| crystal | system | theory | remark | monolayer height, measured from the uncoated surface's highest atom to the molecules' highest atom with H omitted [Å] |
|---|---|---|---|---|
| unmodified platinum (111) | ordered monolayer of the alkyne C10H18 (R-C≡CH → RCC* + ½ H2, R = octyl), molecular coverage 4.28 nm⁻², 2 per periodic cell | rev-vdW-DF2 | this kind of calculation missed its lab check | 9.8 |